Simulation summary

HSE06 hybrid DFT run on AgBrSrTe (space group No. 129) finished: electron effective mass m* = 0.20 m_0
WC run on Ca2MgS3 (space group No. 164) finished: electron effective mass m* = 0.42 m_0
HSEsol run on CaK2I4 (space group C2/m) (remark: doubtful) finished: electron effective mass m* = 0.62 m_0
N12 run on Al4As3Sb (space group No. 160), uniaxial strain ∥ [0001]: +2%, transverse dimensions constant (remark: doubtful) finished: electron effective mass m* = 0.33 m_0
r2SCAN meta-GGA run on Al3B2InN6 (space group No. 156), pressurized to 10 GPa finished: electron effective mass m* = 0.81 m_0
DFT (PBEsol) run on LiCu2InTiSe4 (space group P-42m) finished: electron effective mass m* = 0.70 m_0
DFT (PBEsol) run on CdAuF5 (space group P-1) finished: electron effective mass m* = 2.99 m_0
DFT (PBEsol) run on Bi2CsNbSe6 (space group No. 12) (remark: doubtful) finished: electron effective mass m* = 0.86 m_0
HSE06 hybrid DFT run on Al2Ga2S5Se (space group No. 5), +0.75% equibiaxial strain in (001) finished: electron effective mass m* = 0.47 m_0
DFT (PBEsol) run on Bi4Ca4CsK2Rb (space group No. 107) finished: electron effective mass m* = 0.16 m_0
HSE06 hybrid DFT run on Br2Cl4Cs2S (space group No. 139) finished: electron effective mass m* = 0.65 m_0
SCAN+rVV10 run on SiO2 (space group Cc), +1.5% biaxial strain in the (001) plane, other dimensions held finished: electron effective mass m* = 0.58 m_0 [observed: SiO2 (amorphous): electron mass = 0.5 m_e (film, tunnelling effective mass, thermally grown thin oxide, Fowler-Nordheim tunnelling)]
rev-vdW-DF2 run on I6MgSn2 (space group No. 12) finished: electron effective mass m* = 0.42 m_0
DFT (PBEsol) run on Na2FeO4 (sodium ferrate) (space group No. 63) (remark: doubtful) finished: electron effective mass m* = 2.80 m_0
LAK run on Cs3SbO4 (space group Imm2) finished: electron effective mass m* = 0.42 m_0
HSE06+D3(BJ) run on C12H8AgN5O3 (space group No. 5), pressurized to 1 GPa finished: electron effective mass m* = 2.31 m_0
TASK run on As2Mg2O8Sr (space group No. 148) finished: electron effective mass m* = 0.54 m_0
r2SCAN meta-GGA run on NaSbSr (space group No. 194) finished: electron effective mass m* = 0.13 m_0
HSE06 hybrid DFT run on Cs2F6NNa (space group No. 225), pressurized to 9 GPa finished: electron effective mass m* = 1.37 m_0
SCC-DFTB+LJ (tight binding) run on C24H28N2O4 (space group No. 15), pressurized to 2 GPa finished: electron effective mass m* = 3.54 m_0
r2SCAN+D3(BJ) run on C4Cl4S3 (space group P-1), at 4.5 GPa finished: electron effective mass m* = 1.23 m_0
DFT (PBEsol) run on AgN4NaTa2 (space group No. 1), pressurized to 4 GPa finished: electron effective mass m* = 0.52 m_0
HISS run on H4O2SSeSi2 (space group No. 7) finished: electron effective mass m* = 1.15 m_0
MS2 run on Na2Se4SiZn (space group No. 82), pressurized to 4 GPa finished: electron effective mass m* = 0.23 m_0
HSE06 hybrid DFT run on In2S3 (space group R-3c), +1.5% uniaxial strain along [0001], other dimensions held finished: electron effective mass m* = 0.10 m_0
r2SCAN meta-GGA run on Ba2Cl2PTl (space group No. 187), +3% equibiaxial strain in (0001) finished: electron effective mass m* = 0.42 m_0
optB86b-vdW run on OSZr (space group No. 62) (remark: doubtful) finished: electron effective mass m* = 2.74 m_0
BEEF-vdW run on LaPSZn (space group No. 166) (remark: doubtful: the gap is so narrow that the bands may be inverted) finished: electron effective mass m* = 0.21 m_0
r2SCAN+D3(BJ) run on NO2 (nitrogen dioxide) (space group No. 2), pressurized to 3 GPa (remark: doubtful) finished: electron effective mass m* = 2.51 m_0
r2SCAN+rVV10 run on In2MgO6Si (space group No. 148) finished: electron effective mass m* = 0.31 m_0
r2SCAN meta-GGA run on CaIrO3-type Al2O3 (space group Cmcm), at 1.5 GPa finished: electron effective mass m* = 0.38 m_0
HSE06 hybrid DFT run on As3Rh4SbZr4 (space group No. 215), ε_[001] = -0.75%, uniaxial (remark: doubtful) finished: electron effective mass m* = 0.32 m_0